Calculated properties

Task: estimate the r²SCAN result for an O atom (bonded to 1 In and 2 Ga; 3.59 Å from the defect) at an O vacancy (charge 0; the missing O was bonded to 1 In, 1 Ga and 1 Zn; nearest metals Ga at 1.7 Å, Zn at 1.7 Å, In at 2.9 Å, Ga at 3.1 Å and Ga at 3.2 Å) in amorphous 1:2:1 indium-gallium-zinc oxide (remark: such values missed their lab check; a learned potential made the glass; includes a lasting rearrangement of the glass).
Answer: oxygen-17 quadrupolar coupling C_Q 4.68 MHz and EFG asymmetry parameter η 0.06